Simulation summary

| Crystal | System | Theory | Remark | C-I separation at the saddle point for the dissociating bond [Å] | ν_imag of the transition state (magnitude, slab frozen) [cm^-1] | net Bader charge of the adsorbate at the transition state [e] | ZPE correction to the forward barrier [eV] |
|---|---|---|---|---|---|---|---|
| loss of one I atom from adsorbed CH3CH2I to the Rh(111) surface, leaving C2H5* and I*, at a PF3 precoverage of 3.0 per nm² | simulation cell of 1.01 nm² in the surface plane | rev-vdW-DF2 | - | 2.62 | 287 | 0.26 | -0.08 |
| loss of one I atom from adsorbed CH3CH2I to the Mo(110) surface, leaving C2H5* and I*, at a CO precoverage of 10.7 per nm² | simulation cell of 1.12 nm² in the surface plane | rev-vdW-DF2 | - | 2.88 | 84 | 0.14 | -0.07 |
| CH3CH2I* → C2H5* + I* on Ru(0001) with 1.3 2,4-dimethylpentadienyl ligands per nm² preadsorbed | 1.59 nm² cell, dmpd: 2,4-dimethylpentadienyl | rev-vdW-DF2 | further bonds break past the saddle | 2.81 | 84 | -0.16 | -0.10 |